{"formula": "Ba4SrFeOs2O12", "sg": "C2/m", "xc": "HSE06, harmonic", "ZPE (HSE06) [meV/atom]": 54.2, "minimum phonon frequency over cell-doubling q-points from HSE06 (negative values denote imaginary frequencies) [cm^-1]": 30, "upper limit of the phonon spectrum calculated with HSE06 [cm^-1]": 831, "HSE06 mean force constant of Sr [N/m]": 158, "Sr phonon band center from HSE06 [cm^-1]": 164}